Simulation summary

rutile titanium dioxide (P42/mnm, #136), Co_{Ti} center, charge -1, spin 2, about D2h symmetry, nucleus: Ti with 6 O at 1.90 to 1.99 Å, 2.93 Å from the atom with the most spin, mean of 2 alike by HSE06 (remark: hardly checked against measurements for such a metal; the ground state is unsure) → ⁴⁷Ti principal hyperfine coupling constant (smallest in magnitude) 0.08 MHz, ⁴⁷Ti principal hyperfine coupling constant (intermediate in magnitude) 0.47 MHz, principal titanium-47 hyperfine parameter of greatest magnitude 0.61 MHz, core spin-polarisation contribution to the ⁴⁷Ti Fermi contact term -0.05 MHz
m-zirconium dioxide, nearest-neighbor Ti_{Zr}–La_{Zr} pair, charge -2, spin 1/2, about C1 symmetry, nucleus: Ti with 7 O at 1.92 to 2.66 Å, part of the defect and with the most spin by HSE06 (remark: transition-metal guests' couplings missed their lab check; much of the isotropic part may be the PAW potential's error; the orbital term is left out, and may be large) → ⁴⁷Ti principal hyperfine coupling constant (smallest in magnitude) 13.0 MHz, ⁴⁷Ti principal hyperfine coupling constant (intermediate in magnitude) 46.9 MHz, principal titanium-47 hyperfine parameter of greatest magnitude 74.8 MHz, core spin-polarisation contribution to the ⁴⁷Ti Fermi contact term 61.0 MHz